At the r2SCAN-D4//ωB97X-D3(BJ) level, the protolytic elimination of C₂H₆ from Zn(C₂H₅)(OH) + H₂O to form Zn(OH)₂ in the gas phase (remark: the same calculation in ωB97M-V missed its lab check on activation energies) shows an activation enthalpy at 298 K (from separated reactants, singlet path) of 69.4 kJ/mol.
At the PBE0-D3(BJ)//ωB97X-D3(BJ) level, the gas-phase silylation HfI4 + SiH2Cl2 → Hf(SiHCl2)I3 + HI (remark: not checked against measurements; the saddle lies below the separated products) shows an activation enthalpy at 298 K (from separated reactants, singlet path) of 158.6 kJ/mol.
At the ωB97M-V//ωB97X-D3(BJ) level, the gas-phase protolysis W((CH3)3CN)2(N(CH3)2)2 + N2H4 → W((CH3)3CN)2(N(CH3)2)(NH2NH) + HN(CH3)2 (remark: this method missed its lab check on activation energies) shows an activation enthalpy at 298 K (from separated reactants, singlet path) of 32.9 kJ/mol.
According to CCSD(T)//ωB97X-D3(BJ), the gas-phase protolysis Ta(CH3O)2(OH)3 + H2O → Ta(CH3O)(OH)4 + CH3OH (remark: the same calculation in ωB97M-V missed its lab check on activation energies; the saddle lies below the separated products; its basis overbinds saddles with such heavy atoms, so the barrier is probably too low) has an activation enthalpy at 298 K (from separated reactants, singlet path) of -10.2 kJ/mol.